Compound; System; Functional; Remark; ΔE of ligand uptake [eV]
fluorinated (-111)-oriented slab of monoclinic HfO2 with 18.3 × 10¹⁴ fluorine atoms per cm²; "reaction Hf* + F* + Zn(C2H5)2(g) → Hf(C2H5)* + ZnF(C2H5)(g) at a top Hf atom (originally bonded to 6 F; already out on the surface, 6.3 Å from its lattice site), rebuilt surface structure, A_cell = 1.31 nm²"; r2SCAN+rVV10; "not checked against measurements; the surface has many rebuilt forms, and lower ones may exist; the surface is metastable, as it has a lower form"; 1.09